Crystal & Symmetry & Case & Functional & Energy liberated on incorporation of CO₂ [eV per molecule] & Relative mass taken up as CO₂ in the first step [%] \\
\hline
Ca₂HfTiO₆ & P2₁/c, #14 & species: CO2 & r2SCAN+U & 1.42 & 10.9 \\
Y₂Ni₂O₇ & Fd3̄m, #227 & species: CO2 & DFT-r2SCAN & 0.95 & 10.8 \\